Computed values

Task: estimate the DFT-r2SCAN result for a Si dangling bond (backed by two Ge and one Si) with added H near the interface of HfO2/SiO2 on Si0.75Ge0.25(001) strained to Si (0.6 Å into the Si0.75Ge0.25 from interface 4, the lower (001) face of Si0.75Ge0.25 against SiO2) (remark: one site in one model; shallow levels aren't counted; a lower structure may be missing).
Answer: lowest-energy charge state over the entire Si0.75Ge0.25 bandgap 0.00 e

Task: estimate the HISS result for a Si dangling bond (backed by two O and one Si) with added H near the interface of SiO2 on Si0.75Ge0.25(110) strained to Si (1.4 Å into the amorphous SiO2 from interface 1) (remark: one site in one model; shallow levels aren't counted; a lower structure may be missing).
Answer: lowest-energy charge state over the entire Si0.75Ge0.25 bandgap 0.00 e